Q: What does GGA-PBE give for Cs₂CrI₆ (Fm-3m)?
A: The formation energy is -0.86 eV/atom.

Task: estimate the r²SCAN result for Mn2RhGe2 (Pmma).
Answer: formation energy -0.30 eV/atom